Within PBEsol on HSE06 geometries, Mg_Hf in ferroelectric orthorhombic HfO2 (charge -1, spin 1/2, about C1 symmetry, nucleus: Hf with 7 O at 2.02 to 2.26 Å, 2.26 Å from the atom with the most spin) (remark: this charge is never the stable one; the electron may be partly the host's own; the isotropic part lacks core polarization) is found to have a Hf-177 isotropic HFCC of -12.5 MHz and a ¹⁷⁷Hf anisotropic hyperfine parameter b (A∥ = a + 2b) of -0.41 MHz.